According to r2SCAN+D3(BJ)-ATM, S replacing As (S_As) in K₃BAs₂ (space group C2/c) (1 out of 8) has a calculated largest spacing between adjacent energy levels near the Fermi level of 1.010 eV and a calculated HOMO-LUMO gap of 0.527 eV. According to r2SCAN meta-GGA, the neutral Fe vacancy (V_Fe) in TiFePt₂ (space group P4/mmm) (32-atom cell, μi = μi(pure element)) (remark: doubtful) has a formation enthalpy of 1.39 eV. According to r2SCAN+rVV10, the (100) facet of Rb₂NaMnF₆ (space group I4/mmm) (5.9 Å thin film) (remark: doubtful: it includes the strain energy of another functional's geometry) has a surface energy γ of 0.53 J/m^2. According to MACE-MPA-0 (machine-learned potential), the (100) facet of CoIn₂ (space group Fddd) (7.7 Å thin film) has a surface energy γ of 0.91 J/m^2. According to r2SCAN+rVV10, Cd₂HgTe₃ (space group Pmn2₁) has a calculated direct gap Eg,dir of 0.508 eV. According to DFT (PBEsol), the (11-20) facet of LaAlSi₂ (space group P-3m1) (10.4 Å thin film) has a surface energy γ of 1.06 J/m^2. At the DFT (PBEsol) level, V₄CrMn₃ (space group P4/mmm) shows a min. optical phonon freq. at Γ (imag. as negative) of 90.26 1/cm. According to HSE06 hybrid DFT, Sc replacing Cu (Sc_Cu) in infinite-layer CaCuO₂ (1 out of 8) (remark: doubtful: it includes the strain energy of another functional's geometry) has an energy of substitution of -5.50 eV. At the r2SCAN meta-GGA level, the (10-11) surface of AlB2-type YB2 (space group P6/mmm) (15.9 Å film) shows an average distance from each atom to its closest neighbor of 2.119 Å, a film thickness measured between the outermost atomic centers of 13.98 Å and a minimum interatomic distance of 1.802 Å. At the SCAN level, the neutral Yb vacancy (V_Yb) in cubic Yb₄As₃ (28-atom supercell) shows a density of states within about 0.4 eV of the Fermi energy of 0.652 states/eV per atom. According to WC, rock-salt lead polonide has a calculated direct gap Eg,dir of 0.321 eV. At the DFT (PBEsol) level, the (010) facet of Sn₃Si₆C (space group Imm2) (3.9 Å thin film) shows an E_vac − E_VBM of 4.78 eV. According to rev-vdW-DF2, ZrI2Br (space group Amm2) has a mean atomic volume of 35.6 Å³ per atom. According to HISS, HfCuGaAl (space group Pmmm) has a density of states within about 0.4 eV of the Fermi energy of 0.245 states/eV per atom. According to r2SCAN meta-GGA, an ultrathin sheet of MgSn₄ZnO₆ (remark: doubtful) has an E_vac − E_CBM of 2.58 eV. At the DFT-LDA level, a neutral Se-on-Si antisite in Y8Si3Te3Se (space group R-3m) (30-atom cell, from the pure elements) (remark: doubtful: it includes the strain energy of another functional's geometry) shows a formation enthalpy of -2.24 eV.